When Sr3In (No. 225) is calculated with RPBE, the V/N is 41.9 Å³/atom.

We ran LAK on a Sb atom occupying a Se lattice site in Zn3SSeTe (No. 156) (on 1 of 4 sublattice sites) (remark: doubtful: the moment doesn't fit the electron count, so bands are partly filled on this k-mesh) and found that its total spin magnetic moment of the cell is 0.556 μB and its largest on-site spin moment is 0.131 μB.